Calculated properties

## ordered Cd₀.₂₅Hg₀.₂₅Zn₀.₅Se₀.₇₅Te₀.₂₅ in P1, No. 1
WC results
remark: doubtful: it includes the strain energy of another functional's geometry
enthalpy of mixing ΔH_mix from the C2 end members Cd₂Zn₂Se₃Te and Hg₂Zn₂Se₃Te: 0.290 meV/atom